Formula, Symmetry, Theory, Result
C₁₃H₁₀Cl₅NO, No. 2, r²SCAN+rVV10, mean Bader atomic volume of carbon 9.4 Å^3; mean Bader atomic volume of hydrogen 6.0 Å^3; mean Bader atomic volume of oxygen 16.5 Å^3; mean Bader atomic volume of nitrogen 14.6 Å^3; mean Bader atomic volume of chlorine 27.8 Å^3
Rb₃AsCl₇, No. 127, r²SCAN+rVV10, arsenic electric field gradient (V_zz) -2.19 ×10²¹ V/m²; As quadrupolar asymmetry parameter η_Q 0.01; magnitude of e²qQ/h at the As site 16.5 MHz; highest As NQR frequency 8.24 MHz